Simulation summary

The (101) surface of Au$_{2}$In (space group I4/mcm) (6.8 Å film) was studied in PBEsol, where its WF equals 4.61 eV.
The (001) surface of body-centered cubic Ta (11.5 Å film) was studied in PBEsol, where its WF equals 3.90 eV. When it is measured, the work function is 4.15 eV (single crystal, (001) face).